Simulation summary

When monoclinic CsNaK2I4 (space group P2/m, No. 10) is calculated with HSE, the mean distance from the Na site to its 6 nearest neighbours is 3.482 Å.
When monoclinic Na4HCl2Br (space group P2/m, No. 10) is calculated with r²SCAN, the mean distance from the Na site to its 6 nearest neighbours is 2.797 Å.
We ran r²SCAN on monoclinic NaAlS2 (space group C2/c, No. 15) and found that its mean distance from the Na site to its 6 nearest neighbours is 2.980 Å.